First-principles data

The (110) surface of Zr$_{2}$Pt$_{2}$GaBi (I$\bar{4}$2d) (8.9 Å film) was studied in HSE06, where its E$_{vac}$ − E$_{VBM}$ equals 3.97 eV.
Within HISS, the (110) surface of Pb$_{3}$Sn$_{2}$SeTe$_{4}$ (I4/mmm) (6.3 Å film) is found to have an E$_{vac}$ − E$_{VBM}$ of 4.48 eV.
Within r2SCAN, the (11$\bar{2}$0) surface of BaRuPtO$_{6}$ (P312) (7.9 Å film) is found to have an E$_{vac}$ − E$_{VBM}$ of 5.71 eV.
Within HSE06, the (010) surface of CaZnTeO5 (C2/c) (9.2 Å film) is found to have an E$_{vac}$ − E$_{VBM}$ of 7.10 eV.